Crystal	Symmetry	Theory	Result
Ba₂PbF₆	#71	SevenNet-l3i5+D3(BJ) (machine-learned potential)	formation energy per atom -3.47 eV atom⁻¹
GaAl₃B₂P₆	#156	PET-OMAD-S (machine-learned potential)	elastic modulus C44 46.27 GPa; VRH Poisson's ratio 0.272; H_V (empirical estimate) 7.950 GPa; longitudinal wave speed c_L in a polycrystal 7.650 km s⁻¹; polycrystalline shear wave velocity 4.283 km s⁻¹; Debye characteristic temperature from elastic data 549.1 K
AgIn2AlF6	Fm-3m	LAK	harmonic mean of the directional hole effective masses 2.018 m_e
TaCu	#62	HSE	density of states within about 0.2 eV of the Fermi energy 0.386 states/eV per atom